## In₃N₄Y (P2₁/m)
r²SCAN results
crystal density: 7.720 g/cc
mean nearest-neighbour distance: 2.323 Å
cell parameter a: 5.743 Å
b: 3.364 Å
lattice constant c: 11.05 Å
lattice angle β of the conventional cell: 99.67 deg

## As₃SbTa₅ (Cm)
GGA-PBEsol results
crystal density: 12.45 g/cc
mean nearest-neighbour distance: 2.655 Å
cell parameter a: 13.96 Å
b: 3.405 Å
lattice constant c: 9.717 Å
lattice angle β of the conventional cell: 133.8 deg

## As₃Mg₂PSi₂ (C2)
GGA-PBEsol results
crystal density: 3.310 g/cc
mean nearest-neighbour distance: 2.365 Å
cell parameter a: 11.93 Å
b: 5.903 Å
lattice constant c: 5.860 Å
lattice angle β of the conventional cell: 118.8 deg

## AlAs₂GaIn₂P₂ (Cmm2)
r²SCAN results
crystal density: 4.624 g/cc
mean nearest-neighbour distance: 2.455 Å
cell parameter a: 8.132 Å
b: 8.184 Å
lattice constant c: 5.808 Å
average distance from As to its 4 nearest neighbors: 2.534 Å